{"formula": "ordered AuIn₀.₅Ga₀.₅", "sg": "C2/m", "xc": "r2SCAN meta-GGA", "small-sphere absorption in water over the 400–700 nm range [μm²/μm³]": 6.1, "small-sphere absorption in water over the 700–1350 nm range [μm²/μm³]": 2.0}
{"formula": "Mn2FeSi", "sg": "Pmmm", "xc": "r2SCAN meta-GGA", "small-sphere absorption in water over the 400–700 nm range [μm²/μm³]": 13, "small-sphere absorption in water over the 700–1350 nm range [μm²/μm³]": 3.8}
{"formula": "CuPd₄Se₈", "sg": "R-3m", "xc": "r2SCAN meta-GGA", "small-sphere absorption in water over the 400–700 nm range [μm²/μm³]": 21, "small-sphere absorption in water over the 700–1350 nm range [μm²/μm³]": 4.5}
{"formula": "CaLaMgAg", "sg": "F-43m", "xc": "r2SCAN meta-GGA", "small-sphere absorption in water over the 400–700 nm range [μm²/μm³]": 30, "small-sphere absorption in water over the 700–1350 nm range [μm²/μm³]": 8.9}
{"formula": "RuRhIn₂", "sg": "P4/mmm", "xc": "r2SCAN meta-GGA", "small-sphere absorption in water over the 400–700 nm range [μm²/μm³]": 18, "small-sphere absorption in water over the 700–1350 nm range [μm²/μm³]": 7.0}
{"formula": "Y₆Ir₂Ge", "sg": "Immm", "xc": "r2SCAN meta-GGA", "small-sphere absorption in water over the 400–700 nm range [μm²/μm³]": 16, "small-sphere absorption in water over the 700–1350 nm range [μm²/μm³]": 5.4}
{"formula": "Nb₅ZnSn₃", "sg": "P6₃/mcm", "xc": "r2SCAN meta-GGA", "small-sphere absorption in water over the 400–700 nm range [μm²/μm³]": 15, "small-sphere absorption in water over the 700–1350 nm range [μm²/μm³]": 5.2}
{"formula": "YMnCoP₂", "sg": "I-4m2", "xc": "r2SCAN meta-GGA", "small-sphere absorption in water over the 400–700 nm range [μm²/μm³]": 16, "small-sphere absorption in water over the 700–1350 nm range [μm²/μm³]": 6.4}